Calculated properties

crystal  space group  case  theory  calculated smallest direct gap [eV]
S  P3221  at 1 GPa  r2SCAN0  4.188